DFT results

crystal & case & theory & remark & result \\
\hline
In2O3 in the amorphous phase & In atom (bonded to 5 O; 3.90 Å from the defect) at interstitial H (charge -1; as a hydroxyl; nearest metals In at 2.7 Å, In at 2.8 Å, In at 2.9 Å, In at 3.0 Å and In at 3.1 Å) & DFT-r2SCAN & such values missed their lab check, which had only other elements; a learned potential made the glass; it may ionize in a larger cell; metals trap two of the electrons, and in HSE06 such forms are almost never as stable as charge +1 & quadrupole coupling C_Q of ¹¹⁵In -195 MHz; field-gradient asymmetry η 0.18 \\
amorphous InGaZnO4 (cooled at 3 K/ps) & In atom (bonded to 5 O and 1 H; to 6 O without the defect; 2.27 Å from the defect) at an O vacancy holding two H (charge +2; as one H on metal and a hydroxyl; the missing O was bonded to 2 In and 1 Ga; nearest metals Ga at 1.9 Å, In at 2.0 Å, In at 2.3 Å, Ga at 3.3 Å and Zn at 3.6 Å) & DFT-r2SCAN & such values missed their lab check, which had only other elements; a learned potential made the glass & quadrupole coupling C_Q of ¹¹⁵In 255 MHz; field-gradient asymmetry η 0.44 \\
amorphous In-Ga-O with In:Ga = 3:1 & In atom (bonded to 5 O; 3.77 Å from the defect) at an O vacancy holding one H (charge -1; as H on metal; the missing O was bonded to 3 In and 1 Ga; nearest metals Ga at 1.6 Å, In at 2.3 Å, In at 2.6 Å, In at 3.0 Å and In at 3.6 Å) & DFT-r2SCAN & such values missed their lab check, which had only other elements; a learned potential made the glass; it may ionize in a larger cell; metals trap two of the electrons, and in HSE06 such forms are almost never as stable as charge +1 & quadrupole coupling C_Q of ¹¹⁵In 241 MHz; field-gradient asymmetry η 0.84 \\
amorphous In-Ga-Zn-O (In:Ga:Zn = 1:2:1) & In atom (with a share of the trapped electrons; neighbours O at 2.09, 2.10, 2.17 and 2.62 Å; nearest metal In at 2.73 Å; 3.89 Å from the defect) at an O vacancy holding one H (charge -1; as H on metal; the missing O was bonded to 1 Ga and 3 Zn; nearest metals Zn at 1.7 Å, Zn at 1.8 Å, Zn at 2.3 Å, Ga at 2.8 Å and In at 3.5 Å) & LAK on r2SCAN geometries & such values missed their lab check, which had only other elements; a learned potential made the glass; metals trap two of the electrons, and in HSE06 such forms are almost never as stable as charge +1 & quadrupole coupling C_Q of ¹¹⁵In 337 MHz; field-gradient asymmetry η 0.88 \\
amorphous In-Ga-Zn-O (In:Ga:Zn = 2:3:1) & In atom (bonded to 6 O; 2.95 Å from the defect) at interstitial H (charge -1; as a hydroxyl; nearest metals Ga at 2.5 Å, Ga at 2.7 Å, In at 2.8 Å, In at 3.0 Å and Ga at 3.2 Å) & HSE06 on r2SCAN geometries & such values missed their lab check, which had only other elements; a learned potential made the glass; it may ionize in a larger cell; metals trap two of the electrons, and in HSE06 such forms are almost never as stable as charge +1; the sign means little, as η is near 1 & quadrupole coupling C_Q of ¹¹⁵In -224 MHz \\
amorphous In-Ga-Zn-O (In:Ga:Zn = 2:1:1) & In atom (bonded to 5 O; 3.59 Å from the defect) at an O vacancy holding one H (charge +1; as H on metal; the missing O was bonded to 4 In; nearest metals In at 2.0 Å, In at 2.3 Å, In at 2.5 Å, In at 2.7 Å and In at 3.6 Å) & DFT-r2SCAN & such values missed their lab check, which had only other elements; a learned potential made the glass & quadrupole coupling C_Q of ¹¹⁵In 173 MHz; field-gradient asymmetry η 0.54 \\
amorphous In-Zn-O with In:Zn = 1:1 & In atom (with a share of the trapped electrons; neighbours O at 2.12, 2.15, 2.20 and 2.33 Å; nearest metal In at 2.95 Å; 5.94 Å from the defect) at interstitial H (charge -1; as a hydroxyl; nearest metals Zn at 2.2 Å, Zn at 2.4 Å, In at 2.6 Å, In at 2.6 Å and In at 2.7 Å) & LAK on r2SCAN geometries & such values missed their lab check, which had only other elements; a learned potential made the glass; metals trap two of the electrons, and in HSE06 such forms are almost never as stable as charge +1; includes a lasting rearrangement of the glass & quadrupole coupling C_Q of ¹¹⁵In -115 MHz; field-gradient asymmetry η 0.43 \\
amorphous In-Ga-O with In:Ga = 1:1 & In atom (bonded to 5 O and 1 H; to 6 O without the defect; 2.02 Å from the defect) at an O vacancy holding one H (charge -1; as H on metal; the missing O was bonded to 3 In and 1 Ga; nearest metals In at 2.0 Å, Ga at 2.1 Å, In at 2.2 Å, In at 2.4 Å and Ga at 3.2 Å) & LAK on r2SCAN geometries & such values missed their lab check, which had only other elements; a learned potential made the glass; it may ionize in a larger cell; metals trap two of the electrons, and in HSE06 such forms are almost never as stable as charge +1 & quadrupole coupling C_Q of ¹¹⁵In -243 MHz \\
amorphous In-Ga-Zn oxide (In:Ga:Zn = 5:1:3) & In atom (bonded to 5 O at 2.03 to 2.51 Å), defect-free, quenched sample 3 & r2SCAN with semicore states & such values missed their lab check, which had only other elements; a learned potential made the glass & quadrupole coupling C_Q of ¹¹⁵In -358 MHz \\
amorphous In-Ga oxide (In:Ga = 2:1) & In atom (bonded to 7 O at 2.06 to 2.44 Å), defect-free, quenched sample 2 & DFT-r2SCAN & such values missed their lab check, which had only other elements; a learned potential made the glass & quadrupole coupling C_Q of ¹¹⁵In -275 MHz; field-gradient asymmetry η 0.81 \\
amorphous In-Ga-Zn oxide (In:Ga:Zn = 10:1:1) & In atom (bonded to 5 O; to 6 O without the defect; 2.61 Å from the defect) at interstitial H (charge +1; as a hydroxyl; nearest metals In at 2.5 Å, In at 2.6 Å, In at 2.6 Å, In at 2.9 Å and In at 3.1 Å) & LAK on r2SCAN geometries & such values missed their lab check, which had only other elements; a learned potential made the glass & quadrupole coupling C_Q of ¹¹⁵In 148 MHz \\
amorphous In-Ga-Zn-O (In:Ga:Zn = 4:2:3) & In atom (bonded to 5 O; to 6 O without the defect; 2.46 Å from the defect) at an O vacancy holding two H (charge +2; as one H on metal and a hydroxyl; the missing O was bonded to 1 In, 1 Ga and 2 Zn; nearest metals Ga at 1.8 Å, Zn at 2.1 Å, In at 2.5 Å, Zn at 2.9 Å and Zn at 3.5 Å) & DFT-r2SCAN & such values missed their lab check, which had only other elements; a learned potential made the glass & quadrupole coupling C_Q of ¹¹⁵In 272 MHz; field-gradient asymmetry η 0.82 \\
amorphous In-Ga-Zn-O (In:Ga:Zn = 2:1:3) & In atom (bonded to 6 O; 3.81 Å from the defect) at interstitial H (charge -1; as H on metal; nearest metals Zn at 1.7 Å, In at 2.0 Å, Zn at 3.0 Å, In at 3.0 Å and Zn at 3.5 Å) & HSE06 on r2SCAN geometries & such values missed their lab check, which had only other elements; a learned potential made the glass; usually not the lowest form at this charge & quadrupole coupling C_Q of ¹¹⁵In 229 MHz \\
amorphous In-Ga-Zn oxide (In:Ga:Zn = 3:1:1) & In atom (bonded to 5 O; 3.24 Å from the defect) at interstitial H (charge -1; as H on metal; nearest metals In at 1.9 Å, In at 2.1 Å, In at 2.9 Å, In at 3.2 Å and In at 3.7 Å) & LAK on r2SCAN geometries & such values missed their lab check, which had only other elements; a learned potential made the glass; usually not the lowest form at this charge; includes a lasting rearrangement of the glass & quadrupole coupling C_Q of ¹¹⁵In -324 MHz \\
amorphous In-Ga-Zn oxide (In:Ga:Zn = 2:1:2) & In atom (bonded to 5 O; 3.98 Å from the defect) at an O vacancy (charge 0; the missing O was bonded to 1 In, 1 Ga and 2 Zn; nearest metals Zn at 1.5 Å, Ga at 1.7 Å, In at 1.9 Å, Zn at 2.6 Å and Zn at 3.6 Å) & HSE06 on r2SCAN geometries & such values missed their lab check, which had only other elements; a learned potential made the glass & quadrupole coupling C_Q of ¹¹⁵In 292 MHz \\
amorphous In-Ga-Zn-O (In:Ga:Zn = 3:2:1) & In atom (bonded to 5 O; 2.89 Å from the defect) at an O vacancy (charge 0; the missing O was bonded to 3 In and 1 Ga; nearest metals Ga at 1.4 Å, In at 1.8 Å, In at 2.3 Å, In at 2.9 Å and Ga at 3.7 Å) & HSE06 on r2SCAN geometries & such values missed their lab check, which had only other elements; a learned potential made the glass; the structure isn't a minimum in HSE06 & quadrupole coupling C_Q of ¹¹⁵In 134 MHz \\
amorphous In-Ga-Zn-O (In:Ga:Zn = 4:1:1) & In atom (bonded to 5 O at 2.04 to 2.36 Å), quenched sample no. 3, free of defects & r2SCAN with semicore states & such values missed their lab check, which had only other elements; a learned potential made the glass & quadrupole coupling C_Q of ¹¹⁵In -314 MHz \\
amorphous In-Ga-Zn-O (In:Ga:Zn = 1:3:2) & In atom (bonded to 6 O at 2.09 to 2.43 Å), quenched sample no. 2, free of defects & r2SCAN with semicore states & such values missed their lab check, which had only other elements; a learned potential made the glass & quadrupole coupling C_Q of ¹¹⁵In -212 MHz \\